With HSE06, we obtain for tetragonal CdS2Zn [P-4m2] (ε = +2% along [110], all other strain components zero) a calculated minimum direct energy gap of 2.280 eV.
With LDA, we obtain for monoclinic Cl4CuIn [P2/m] (under 4 GPa) a mean atomic volume of 19 Å³/atom.